Computed values

[DD-RSH-CAM] α-AlF3 [R-3c], interstitial Fe (remark: this charge state isn't settled): Fe–F nearest-neighbour bond length for charge +2 = 2.06 Å, Fe–F nearest-neighbour bond length for charge +1 = 2.19 Å, Fe–F nearest-neighbour bond length for charge -3 = 2.08 Å